Calculated properties

With DFT-PBEsol, we obtain for the (11-20) surface plane of rhombohedral NbSiC$_2$ [R3m, No. 160] (4.8 Å thick layer) a workfunction of 4.3 eV. With DFT-PBEsol, we obtain for the (010) surface plane of orthorhombic Ga$_3$PAsSb [Imm2, No. 44] (6.1 Å thick layer) a workfunction of 4.8 eV. With DFT-r2SCAN, we obtain for the (0001) surface plane of hcp metallic silver (4.7 Å thick layer) a workfunction of 4.5 eV. Experimentally, Ag (Fm-3m) has a work function of 4.6 eV (electrode layer, UPS). With DFT-PBE, we obtain for the (100) surface of Sc2InN3 [C2/m] (14.4 Å film) a workfunction of 4.0 eV. Calculations on the (11-20) surface of CoAg [R-3m] (6.8 Å film) with WC yield a workfunction of 4.1 eV. With DFT-PBE, we obtain for the (110) surface of CsCl-type IrGa [Pm-3m] (8.7 Å film) a workfunction of 5.1 eV. With DFT-PBE, we obtain for the (110) surface plane of tetragonal WMoN [I4$_1$md, No. 109] (7.5 Å thick layer) a workfunction of 4.2 eV. Calculations on $\mathrm{Sb_{Te}}$ (4-fold site) in a sheet of lanthanum tritelluride (substitution level 1/24) with DFT-r2SCAN (remark: doubtful) yield a workfunction of 5.7 eV. Calculations on the (101) surface plane of ThCr2Si2-type SrCo$_2$P$_2$ (10.6 Å thick layer) with DFT-PBEsol yield a workfunction of 4.4 eV. With DFT-PBEsol, we obtain for a film, in (0001) orientation, of MgCd$_3$ (ca. 10 Å thick) a workfunction of 4.1 eV. Calculations on the (101) surface plane of tetragonal CoNiSi$_4$ [P4/mmm, No. 123] (9.2 Å thick layer) with revPBE yield a workfunction of 4.9 eV. With WC, we obtain for the (110) surface plane of tetragonal HfPtBi [I4mm, No. 107] (4.8 Å thick layer) a workfunction of 4.1 eV.